Computed values

free pair of neutral silver and hafnium atoms, lowest electronic state identified by scalar-relativistic r²SCAN → highest occupied molecular orbital energy at a separation of 0.9 Å -4.05 eV, highest occupied molecular orbital energy at a separation of 1 Å -4.12 eV, highest occupied molecular orbital energy at a separation of 1.1 Å -4.23 eV, highest occupied molecular orbital energy at a separation of 1.2 Å -4.11 eV, highest occupied molecular orbital energy at a separation of 1.3 Å -4.16 eV, highest occupied molecular orbital energy at a separation of 1.4 Å -3.93 eV